When NbWO₄ in I4̄m2 (under biaxial strain of +0.8% in the (001) plane) is calculated with r2SCAN meta-GGA, the density of states within about 0.2 eV of the Fermi level is 0.238 states/eV per atom, the energy relative to the unstrained cell is 3.450 meV/atom and the mean in-plane stress, positive in tension is 6.324 GPa.
We ran DFT (PBEsol) on WTaAg₂ in Imm2 (pressure: 6 GPa) and found that its density of states within about 0.2 eV of the Fermi level is 0.940 states/eV per atom and its mean Fermi velocity is 2.826 10⁵ m/s.
We ran LAK on Fe₂CoPtNi₄ in Pmmm (shear strain of +2.25% between the [100] and [010] directions) and found that its density of states within about 0.2 eV of the Fermi level is 0.325 states/eV per atom, its spin polarisation near the Fermi level is -25.23 % and its largest spin moment on one atom is 3.211 μB.
When Li₄CoAuIn₂ in R3m (cell parameters taken from Li₄CoCuIn₂) is calculated with r²SCAN+rVV10, the density of states within about 0.2 eV of the Fermi level is 0.462 states/eV per atom.
We ran r2SCAN meta-GGA on VWCrN₃ in P3m1 and found that its density of states within about 0.2 eV of the Fermi level is 0.626 states/eV per atom.
When Na₂MnCoAs₂ in P4̄m2 (under biaxial strain of -0.8% in the (110) plane) is calculated with WC (remark: doubtful), the density of states within about 0.2 eV of the Fermi level is 0.626 states/eV per atom, the spin polarisation near the Fermi level is 9.16 % and the largest spin moment on one atom is 2.642 μB.
We ran DFT (PBE) on In4AlN3As2 in R3m (remark: doubtful) and found that its density of states within about 0.2 eV of the Fermi level is 0.175 states/eV per atom.
When YbSnWO₆ in P4mm (pressure: 6 GPa) is calculated with DFT (PBEsol), the density of states within about 0.2 eV of the Fermi level is 0.694 states/eV per atom.
We ran LAK on HfSnNO in R3m and found that its density of states within about 0.2 eV of the Fermi level is 0.109 states/eV per atom.
We ran DFT (PBE) on LaB6 in Pm-3m and found that its density of states within about 0.2 eV of the Fermi level is 0.132 states/eV per atom.
We ran BLYP on CaLaTi₂O₆ in Fm3̄m (cell parameters taken from CaLaRu₂O₆) and found that its density of states within about 0.2 eV of the Fermi level is 0.279 states/eV per atom.
We ran r2SCAN meta-GGA on elemental sulfur in Pbam and found that its density of states within about 0.2 eV of the Fermi level is 0.419 states/eV per atom and its mean Fermi velocity is 8.987 10⁵ m/s.
When Li₂Ga in P6₃/mmc (cell parameters taken from Ti₂Ga) is calculated with DFT (PBE), the density of states within about 0.2 eV of the Fermi level is 0.346 states/eV per atom, the Drude plasma energy (mean over directions) is 6.497 eV, the Drude plasma energy (in the basal plane) is 6.301 eV, the Drude plasma energy (along c) is 6.873 eV, the resistivity times mean free path, ρλ (mean over directions) is 10.22 10⁻¹⁶ Ω m² and the resistivity times mean free path, ρλ (in the basal plane) is 10.70 10⁻¹⁶ Ω m².
We ran WC on PdFe₂Co in P3m1 and found that its density of states within about 0.2 eV of the Fermi level is 1.069 states/eV per atom, its mean Fermi velocity is 2.412 10⁵ m/s, its spin polarisation near the Fermi level is -64.97 % and its largest spin moment on one atom is 2.715 μB.
When NbWS3Te in P3m1 is calculated with rev-vdW-DF2, the density of states within about 0.2 eV of the Fermi level is 0.471 states/eV per atom.
We ran DFT (PBEsol) on InTlBi₂ in P3m1 and found that its density of states within about 0.2 eV of the Fermi level is 0.117 states/eV per atom.